First-principles data

* a free-standing (010) film of 6 cation layers cut from polar orthorhombic (Pca21) HfO2, polar axis c, 2×1 cell, bare, doped with 1 Al for Hf and 1 interstitial H per 53 Å² cell, dopants in the second cation layer at the face with the higher vacuum level before doping: PBEsol on r2SCAN+rVV10 geometries (remark: the same calculation in r2SCAN+rVV10 missed its lab check) energy of segregation from the centre of the film (negative if exothermic) -0.870 eV per Al
* a free-standing (010) film of 6 cation layers cut from polar orthorhombic (Pca21) ZrO2, polar axis c, 2×1 cell, bare, doped with 1 Al for Zr and 1 interstitial H per 54 Å² cell, dopants in the outermost cation layer: r2SCAN+rVV10 (remark: this method missed its lab check) energy of segregation from the centre of the film (negative if exothermic) -1.208 eV per Al
* unsupported (101) thin film of I41/amd anatase TiO2 with a thickness of 6 metal-atom layers, bare 2×1 supercell of 39 Å² with 2 Al substituting for Ti and 1 O vacancy, dopants in cation layer 2 from the surface: r2SCAN on r2SCAN+rVV10 geometries (remark: the same calculation in r2SCAN+rVV10 missed its lab check) energy of segregation from the centre of the film (negative if exothermic) -0.060 eV per Al